DFT results

We ran optB88-vdW//rev-vdW-DF2 on H2* → 2 H* on the (111) facet of NiSi2, Si-terminated and precovered with 7.8 Cl per nm² (surface cell area 1.15 nm²) (remark: the same calculation in rev-vdW-DF2 missed its lab check on clean surfaces' barriers; a stray imaginary mode, so a lower structure may lie near; DFT didn't follow the whole path) and found that its activation barrier from the adsorbed reactant is 1.18 eV, its reverse activation barrier from the separately adsorbed products is 0.77 eV and its energy of the transition state relative to the gas-phase reactant is 1.12 eV.
We ran RPBE on r2SCAN+rVV10 geometries on a short-circuited RuAl(110)/Hf0.5Zr0.5O2(001)/RuAl(110) capacitor with a ferroelectric Pca2_1 film (8 cation planes thick, ordered alloy, CsCl-type RuAl strained to fit the film, abrupt single-domain model, polarization counted from cubic fluorite, with 1 O added for each outermost cation at its top interface, polarized toward the top interface) (remark: not checked against measurements) and found that its out-of-plane electric field in the film (negative if it opposes the polarization) is -0.3 MV/cm.
We ran r2SCAN-D4//ωB97X-D3(BJ) on the reactant complex of the gas-phase insertion MoBr4 + SiH2 → Mo(SiH2Br)Br3 (triplet) (remark: not checked against measurements) and found that its enthalpy at 298 K relative to the separated reactants is -113.0 kJ/mol.
We ran PBEsol + Kubo-Greenwood on randomly distributed Ru_Al substitutional defects in ruthenium aluminide (RuAl) (No. 221) (24% of Al sites or 11.8 defects per 100 total sites, initial magnetic moments parallel, no phonons, isotropic average) (remark: some moments ended antiparallel, which may not be the lowest order) and found that its residual resistivity of one spin channel alone (spin parallel to the starting moments) is 270 μΩ cm and its residual resistivity of one spin channel alone (spin antiparallel to the starting moments) is 260 μΩ cm.